[ωB97M-V//r2SCAN+rVV10] amorphous HfO2 surface with an OH density of 6.7 nm⁻², reaction O-H* + Ta(NtBu)(NEt2)3 → O-Ta(NtBu)(NEt2)2* + HNEt2 (first ligand exchange), cell cross-section 1.19 nm² parallel to the surface (remark: not checked against measurements; one patch of a glass that a learned potential made; other bonds change too): reaction energy after desorption of the gaseous product, relative to the separated reactants = -1.81 eV, E_rxn with the gaseous product still adsorbed, relative to the separated reactants = -2.63 eV, product desorption energy = 0.82 eV
[optB88-vdW//rev-vdW-DF2] Ir(CH2CHCH2)2* + O* → Ir(CH2CHCH2)* + CH2CH(CH2)O* step on the (100) surface of Ir (remark: this method puts whole depositions too far uphill): ΔEr (each adsorbed species calculated separately) = 0.01 eV